DFT results

* Zr₂P (space group No. 62): r2SCAN meta-GGA modulus of rigidity (G) 62.2 GPa, Young's modulus of elasticity 161 GPa, Poisson ratio 0.29, ρ 6.29 g/cm3, K 122 GPa, universal anisotropy 1.5
* Sr2Pt4Zn3Ge (space group P-4m2): r2SCAN meta-GGA modulus of rigidity (G) 23.2 GPa, Young's modulus of elasticity 64.6 GPa, Poisson ratio 0.40, ρ 10.4 g/cm3, K 101 GPa, universal anisotropy 1.3
* Pd₂Pt₃In (space group No. 70): r2SCAN meta-GGA modulus of rigidity (G) 60.6 GPa, Young's modulus of elasticity 166 GPa, Poisson ratio 0.37, ρ 16 g/cm3, K 208 GPa, universal anisotropy 0.63
* Ta₅Mo (space group No. 123): r2SCAN meta-GGA modulus of rigidity (G) 63.5 GPa, Young's modulus of elasticity 173 GPa, Poisson ratio 0.36, ρ 15.8 g/cm3, K 213 GPa, universal anisotropy 0.15
* Rb3TlCl6 (space group P21/c): r²SCAN+rVV10 modulus of rigidity (G) 8.7 GPa, Young's modulus of elasticity 22.7 GPa, Poisson ratio 0.30, ρ 3.65 g/cm3, K 19.0 GPa, universal anisotropy 0.12
* U₂Co₂₁B₆ (space group No. 225): r2SCAN meta-GGA modulus of rigidity (G) 87.8 GPa, Young's modulus of elasticity 234 GPa, Poisson ratio 0.33, ρ 10 g/cm3, K 235 GPa, universal anisotropy 0.00
* ordered Ba₀.₅Sr₀.₅AgBi (space group No. 164): r²SCAN+rVV10 modulus of rigidity (G) 26.9 GPa, Young's modulus of elasticity 66.5 GPa, Poisson ratio 0.24, ρ 7.67 g/cm3, K 38.4 GPa, universal anisotropy 0.60
* TiV2Mo5 (space group I4/mmm): r2SCAN meta-GGA modulus of rigidity (G) 68.3 GPa, Young's modulus of elasticity 187 GPa, Poisson ratio 0.37, ρ 8.75 g/cm3, K 235 GPa, universal anisotropy 0.97
* Cr₇Mn (space group No. 166): r2SCAN meta-GGA modulus of rigidity (G) 108 GPa, Young's modulus of elasticity 225 GPa, Poisson ratio 0.04, ρ 6.59 g/cm3, K 81.0 GPa, universal anisotropy 0.01
* Y₆Se₂S₃ (space group No. 166): r2SCAN meta-GGA modulus of rigidity (G) 40.3 GPa, Young's modulus of elasticity 104 GPa, Poisson ratio 0.29, ρ 5.05 g/cm3, K 80.6 GPa, universal anisotropy 1.6
* LiCu2Si (space group Fm-3m): r2SCAN meta-GGA modulus of rigidity (G) 63.1 GPa, Young's modulus of elasticity 161 GPa, Poisson ratio 0.27, ρ 5.81 g/cm3, K 117 GPa, universal anisotropy 2.5
* CaLaSi (space group Pnma): r2SCAN meta-GGA modulus of rigidity (G) 28.5 GPa, Young's modulus of elasticity 71.4 GPa, Poisson ratio 0.26, ρ 3.98 g/cm3, K 48.6 GPa, universal anisotropy 0.26